K2Cd2SnTe4 (C2/m) by mTASK (remark: doubtful) → electron effective mass m* 0.36 m_e
CsRbNa$_{2}$ZrTiO$_{6}$ (Amm2, orthorhombic) by r2SCAN+D3(BJ) → electron effective mass m* 1.88 m_e
Ga4Al2As5P (Cm) by DFT (r2SCAN) → electron effective mass m* 0.18 m_e
RbY$_{2}$TlS$_{4}$ (P$\bar{6}$m2, hexagonal) by DFT (r2SCAN) → electron effective mass m* 0.85 m_e
FrAgS (Cmcm) by DFT (r2SCAN) → electron effective mass m* 0.58 m_e
AlInGa2Sb3As (Cm) by mBJ (remark: doubtful) → electron effective mass m* 0.16 m_e
CsInBr$_{2}$ (C2/c, monoclinic) by DFT (LDA) (remark: doubtful: it relaxed to a cell whose proportions differ from the given one's by over 8%) → electron effective mass m* 0.51 m_e
Rb$_{2}$TeCl$_{4}$I$_{2}$ (I4/m, tetragonal) by r2SCAN-L → electron effective mass m* 0.68 m_e